DFT results

| Crystal | Symmetry | System | Theory | Nearest-neighbour Co–N distance, charge state -1 [Å] | Cobalt displacement from the lattice site in the -1 charge state [Å] | Nearest-neighbour Co–N distance, charge state -2 [Å] | Cobalt displacement from the lattice site in the -2 charge state [Å] |
|---|---|---|---|---|---|---|---|
| Al7BN8 | Cm, #8 | substitutional cobalt on the aluminum site, ordered alloy, Wyckoff position 4b, coordinated by 4 N at an average distance of 1.90 Å | DD-RSH-CAM | 1.99 | 0.03 | 2.06 | 0.22 |